{"formula": "O vacancy defect near the interface of an amorphous Al2O3 film with a β-Ga2O3(-201) substrate", "case": "3.3 Å from interface 1 on the β-Ga2O3 side, 3-fold Ga-coordinated site", "xc": "HISS", "remark": "one site in one model; the same calculation in HSE06 missed its lab check", "thermodynamic transition level ε(+2/0) relative to the β-Ga2O3 VBM [eV]": 3.76}
{"formula": "O vacancy defect near the interface of an amorphous SiO2 film with a β-Ga2O3(-201) substrate", "case": "2.9 Å from interface 1 on the β-Ga2O3 side, 4-fold Ga-coordinated site", "xc": "r2SCAN meta-GGA", "remark": "one site in one model; a metastable level in HSE06; the same calculation in HSE06 missed its lab check", "thermodynamic transition level ε(+1/0) relative to the β-Ga2O3 VBM [eV]": 1.68}